{"formula": "Cu2Ag5", "sg": "C2/m, monoclinic", "case": "(100) surface plane, 9.5 Å thick film", "xc": "DFT-LDA", "work function [eV]": 4.52}
{"formula": "Ga2In2PSb3", "sg": "R-3m, rhombohedral", "case": "(11-20) surface plane, 7.9 Å thick film", "xc": "HSE06 hybrid DFT", "work function [eV]": 4.57}